First-principles data

gas-phase reaction Ga(NEt2) → GaH + EtN=CHMe | transition-state theory on PBE0-D3(BJ) (remark: not checked against measurements; the saddle lies below the separated products) | log10 k_uni (s⁻¹) in the high-pressure limit at 200 °C -0.7 | log10 k_uni (s⁻¹) in the high-pressure limit at 300 °C 1.9 | log10 k_uni (s⁻¹) in the high-pressure limit at 400 °C 3.7
amorphous In-Ga-Zn oxide (In:Ga:Zn = 5:1:6), O atom (bonded to 3 In and 1 Zn; 2.70 Å from the defect) at an O vacancy holding one H (charge -1; as H on metal; the missing O was bonded to 2 In and 2 Zn; nearest metals Zn at 1.9 Å, In at 2.1 Å, In at 2.1 Å, Zn at 2.5 Å and In at 3.2 Å) | LAK on r²SCAN geometries (remark: such values missed their lab check; a learned potential made the glass; it may ionize in a larger cell; metals trap two of the electrons, and in HSE06 such forms are almost never as stable as charge +1) | NQCC C_Q for ¹⁷O -1.76 MHz
hydroxyl-covered MgO(111) with a starting bridging OH coverage of 13.1 nm⁻², after ligand exchange of 3.3 OH per nm² for Cl, 0.92 nm² cell | r²SCAN+rVV10 (remark: from a provisional projection) | mean ICOHP per Cl–Mg bond, added Cl with 3 Mg neighbours -1.11 eV | mean ICOBI per Cl–Mg bond, added Cl with 3 Mg neighbours 0.13
reaction Ir(CH3C(O)CHC(CH2)O)(acac)2* → Ir(acac)2* + CH3C(O)CHC(CH2)O* on Si-terminated IrSi(011) (axes b < a < c), acac: acetylacetonate | harmonic transition-state theory on optB88-vdW//rev-vdW-DF2 (remark: the same calculation in rev-vdW-DF2 missed its lab check on barriers; the barrier may be too low, as DFT didn't follow the whole path; DFT didn't follow the whole path) | decadic logarithm of the forward rate coefficient in s⁻¹ at 200 °C -0.7 | decadic logarithm of the forward rate coefficient in s⁻¹ at 300 °C 1.6 | decadic logarithm of the forward rate coefficient in s⁻¹ at 400 °C 3.2 | log10 of the backward rate constant in site⁻¹ s⁻¹ at 300 °C and unit coverages -18.1
bare TiN(100) surface, reaction [C4H10O3P]* + Ru(tmm)(CO)3 → [C4H10O3P]Ru(tmm)(CO)2* + CO (Ru(tmm)(CO)3 = tricarbonyl(trimethylenemethane)ruthenium) at a full inhibitor layer of butylphosphonic acid (bound by BuPO3H2 → PC4H10O3* + ½ H2; 5.6 per nm²), 1.78 nm² cell | r²SCAN+rVV10 (remark: not checked against measurements; from a constrained structure, not a true saddle; its electronic state is in doubt) | activation energy Ea referenced to the adsorbed state 9.23 eV
NH2/NH-terminated β-Si3N4(0001) (6.0 and 6.0 nm⁻², respectively), reaction N-SiH2(NEt2)* + N → N-SiH(NEt2)* + NH (hydrogen abstraction by a radical; following N-H* + SiH2(NEt2)2 → N-SiH2(NEt2)* + HNEt2; the grafted Si is bonded to one NH of the surface), 1.50 nm² cell | r²SCAN+rVV10 | saddle-point distance R(N···H) of the bond formed in the reaction 1.33 angstrom | TS bond length of the scissile Si-H bond 1.75 angstrom | lower limit for the imaginary reaction-coordinate frequency of the activated complex 1251 1/cm
O vacancy with added F near the amorphous HfO2/amorphous InGaZn4O7 interface, 5.4 Å into the amorphous HfO2 from interface 1 | DFT-HSE06 (remark: one site in one model; not checked against measurements) | binding energy of F relative to a free F atom (positive if bound), charge state +1 before and after binding 7.11 eV
Cl atom transfer from adsorbed Al(CH3)2BrCl to the Al-terminated Al3Ti(110) surface, leaving Al(CH3)2Br* | harmonic transition-state theory on RPBE//rev-vdW-DF2 (remark: an adsorbate has partly split; the path may rise further; only an estimate, as no saddle converged; further bonds break past the saddle) | log10 of the backward rate constant in site⁻¹ s⁻¹ at 300 °C and unit coverages 8.5
the reaction Ni(tmeda)Cl2* → NiCl2* + tmeda* on Ni-terminated δ-Ni2Si(100) (axes b < a < c), tmeda: tetramethylethylenediamine | harmonic transition-state theory on rev-vdW-DF2 (remark: this method missed its lab check on barriers; the path may rise further; only an estimate, as no saddle converged) | decadic logarithm of the forward rate coefficient in s⁻¹ at 200 °C 11.0 | decadic logarithm of the forward rate coefficient in s⁻¹ at 300 °C 11.4 | decadic logarithm of the forward rate coefficient in s⁻¹ at 400 °C 11.7 | log10 of the backward rate constant in site⁻¹ s⁻¹ at 300 °C and unit coverages -3.5 | log10 of the probability of reaction per surface impingement from the gas at 300 °C 0.0
amorphous In-Ga-Zn oxide (In:Ga:Zn = 3:1:1), O atom (bonded to 3 In and 1 Ga; 3.62 Å from the defect) at interstitial H (charge -1; as a hydroxyl; nearest metals In at 2.5 Å, Zn at 2.7 Å, In at 2.7 Å, In at 2.8 Å and Zn at 3.1 Å) | LAK on r²SCAN geometries (remark: such values missed their lab check; a learned potential made the glass; it may ionize in a larger cell; metals trap two of the electrons, and in HSE06 such forms are almost never as stable as charge +1) | NQCC C_Q for ¹⁷O -3.45 MHz
gaseous In(CH2tBu)Cl2, name: dichloro(neopentyl)indium | ωB97M-V//ωB97X-D3(BJ) | anion relaxation energy (E_relaxed − E_neutral geometry) -1.47 eV
amorphous InGaZnO4 of low density (4.75 g/cm³), O atom (bonded to 2 In and 1 Ga; 2.63 Å from the defect) at an O vacancy (charge +2; the missing O was bonded to 2 In and 1 Ga; nearest metals Ga at 1.7 Å, In at 2.5 Å, In at 2.7 Å, Zn at 3.1 Å and In at 3.4 Å) | LAK on r²SCAN geometries (remark: such values missed their lab check; a learned potential made the glass) | NQCC C_Q for ¹⁷O 4.71 MHz
non-crystalline SiO2 with 4.1 surface OH groups per square nanometer, reaction [CH3O3S]* + HfCl4 → Cl* + [CH3O3S]HfCl3 at a full inhibitor layer of methanesulfonic acid (bound by MeSO3H + OH* → CH3SO3* + H2O; 3.4 per nm²), less one molecule per cell,, 1.45 nm² cell, gas at 10 Pa | transition-state theory on HSE06-D3(BJ)//r²SCAN+rVV10 (remark: not checked against measurements; an unconfirmed saddle; one patch of a glass that a learned potential made; the slab has a lower form; with estimated vibrations) | lg(k/s⁻¹) for the reaction starting from the adsorbed state, 250 °C 1.0
isolated rhodium adatom at an A step on Rh(111) | transition-state theory on RPBE with PBEsol's prefactor (remark: the same calculation in r2SCAN+rVV10 missed its lab check on barriers) | step-down hop rate per path at 25 °C 130 s⁻¹ | step-down hop rate per path at 100 °C 15000 s⁻¹ | step-down hop rate per path at 250 °C 3.3e+06 s⁻¹ | step-down hop rate per path at 400 °C 6.7e+07 s⁻¹
gas-phase reaction HfCpCl3 + SiF(OH)(OSiH3)2 → Hf(OSiF(OSiH3)2)CpCl2 + HCl, second reactant: a molecular model of a silanol beside a fluoride; surface modeled: silica | transition-state theory with Eckart tunneling on PW6B95-D3(BJ)//ωB97X-D3(BJ) (remark: not checked against measurements; overstated, as the saddle lies below the reactants) | log10 of the high-pressure-limit rate constant (cm³ molecule⁻¹ s⁻¹) at 100 °C -16.9 | log10 of the high-pressure-limit rate constant (cm³ molecule⁻¹ s⁻¹) at 200 °C -17.1 | log10 of the high-pressure-limit rate constant (cm³ molecule⁻¹ s⁻¹) at 300 °C -17.2 | log10 of the high-pressure-limit rate constant (cm³ molecule⁻¹ s⁻¹) at 400 °C -17.3
[1-100](11-29) STGB of hcp Ru | RPBE (remark: the same calculation in r2SCAN missed its lab check) | grain-boundary energy, γGB 1.956 J m⁻²
gaseous SnHI3, name: hydridotriiodotin | ωB97M-V without VV10//ωB97X-D3(BJ) | electric dipole moment 0.97 D
zincblende AlSb, H atom occupying a Sb lattice site | DFT-HSE06 | nearest-neighbour distance dNN of H (neighbour: Al), charge +2 1.63 angstrom | hydrogen displacement from the lattice site in the +2 charge state 0.90 angstrom | nearest-neighbour distance dNN of H (neighbour: Al), charge 0 1.61 angstrom | hydrogen displacement from the lattice site in the 0 charge state 1.15 angstrom | nearest-neighbour distance dNN of H (neighbour: Al), charge -2 1.68 angstrom | hydrogen displacement from the lattice site in the -2 charge state 1.35 angstrom
zinc blende Ga0.75Sc0.25N with Lu on 2.08% of the cation sites, stress-free, one quasi-random Ga35Sc12LuN48 cell | HSE06 on r²SCAN+rVV10 geometries (remark: not checked against measurements) | VBM relative to wurtzite, aligned at the anions -0.14 eV | LUMO level relative to the wurtzite phase's LUMO, aligned at the anions -0.20 eV
the gas-phase protolysis Co(CH2CHCH2)(CO)3 + HCOOH → Co(HCOO)(CO)3 + CH3CHCH2 | ωB97X-D3(BJ) | ΔS_act at 298 K and 1 bar (triplet PES, separated reactants as reference) -126.3 J/(mol K) | ZPE(TS) − ZPE(separated reactants) for the triplet channel -22.3 kJ/mol
BPSG with an atomic ratio B:P:Si = 3:2:14 (modeled as Si28B6P4O75), reaction P=O + HF → P(F)-OH of one molecule with one P=O bond, at one 1.45 Å bond picked for a low transition state, with the attacked P bonded to 4 O, and the double bond's O to 1 P | transition-state theory on r²SCAN+rVV10 (remark: not checked against measurements; the glass is a bond-switching model; other bonds change too; the highest of 2 saddles; rough, as the saddle's unstable mode wasn't resolved; a higher saddle may lie on the way; no tunnelling or back reaction) | pre-exponential factor including the ZPE term at 25 °C (log10 of the value in s⁻¹) 12.0 | base-10 logarithm of the unimolecular rate constant in s⁻¹ for reaction of the pre-reactive complex at 400 °C 6.5 | lg r at 400 °C (reaction frequency r per bond in s⁻¹, gas uptake equilibrated at 1 bar) 3.8 | pre-exponential factor including the ZPE term at 400 °C (log10 of the value in s⁻¹) 12.3 | base-10 logarithm of the unimolecular rate constant in s⁻¹ for reaction of the pre-reactive complex at 900 °C 9.1 | lg r at 900 °C (reaction frequency r per bond in s⁻¹, gas uptake equilibrated at 1 bar) 4.4
gaseous MoHF2⁺, triplet, cation of: difluorohydridomolybdenum | r²SCAN-D4//ωB97X-D3(BJ) (remark: the singlet is spin-contaminated, so the true gap may differ much) | ΔE_elec(singlet − triplet) 0.25 eV
a-In-Ga-O (In:Ga = 1:1) containing an F_i defect, at a site where it rests at charge -1 as a fluoride ion, with F bonded to In at 2.17 Å, Ga at 2.24 Å, In at 2.62 Å, Fermi level at the conduction band minimum, against ½F2 | HISS (remark: a learned potential made the glass; not checked against measurements; one site in one model; includes a lasting rearrangement of the glass) | energy of formation for charge state -1 -3.62 eV
hydroxylated monoclinic ZrO2(-111) (bridging OH density 4.5 nm⁻²), band of the bend of OH bonded to two Zr (the lower in wavenumber of 2 such; 3 modes per cell), 1.3 nm² cell | rev-vdW-DF2 (remark: such values missed their lab check in r2SCAN+rVV10) | intensity-weighted band center in the harmonic approximation 700 1/cm